Simulation summary

With LDA, we obtain for Mg3ZnO4 in Pm-3m, #221 an excess enthalpy over a mechanical mixture of Fm-3m MgO and Fm-3m ZnO of -6.885 meV/atom.